First-principles data

We ran strained cells' levels (r²SCAN, without spin-orbit coupling) on ordered Sn0.5Ge0.5S in Cmcm and found that its deformation potential constant E1 for electrons is 3.8 eV.

When WTeSe in Pnma is calculated with HSE06+D3, the D_calc is 10.12 g/cc and the formation energy with respect to competing phases is 95 meV/atom.

We ran r²SCAN+rVV10 on CsKAl2O4 (cesium potassium aluminum oxide) in Pbca and found that its magnetic moment per atom is 0.00 μB/atom.

When intermetallic Hf2Ni2Sn in P42/mnm is calculated with r²SCAN, from the optical spectrum, the plasma frequency ωp of the free electrons is 2.41 eV.

We ran r2SCAN meta-GGA on CsPt4HgAs (cesium platinum mercury arsenide) in Cmmm and found that its mean atomic volume is 23.1 A^3/atom.

When the (211) facet of Bi2Mn2O7 (bismuth manganese oxide) in Fd-3m is calculated with r²SCAN+U (remark: perhaps lowered by a distortion), the surface formation energy is 0.90 J/m^2.

When WMoSe2S2 in P-6m2 is calculated with r²SCAN+rVV10, the D_calc is 7.19 g/cc, the formation energy with respect to competing phases is 13 meV/atom and the E_coh is 5.15 eV atom⁻¹.

When the (001) surface of Mn2FeN3 in I4/mmm is calculated with r2SCAN meta-GGA, the workfunction is 4.19 eV.

When Hf6O (hafnium oxide) in P-31c is calculated with r2SCAN meta-GGA, the shear elastic modulus is 67 GPa and the Young's modulus (Y) is 173 GPa.

We ran r2SCAN meta-GGA on Hf2Co2SnSb (hafnium cobalt tin antimonide) in P-4m2 (remark: the magnetic order is undecided) and found that its magnetic moment per atom is 0.00 μB/atom.

When GeRuO4 in Cmmm is calculated with HSE06 hybrid DFT, the calculated band gap Eg is 1.91 eV.

We ran PBEsol, on the structure from r²SCAN on Sm6TaO12 (samarium tantalum oxide) in R-3 and found that its electronic dielectric constant is 8.46.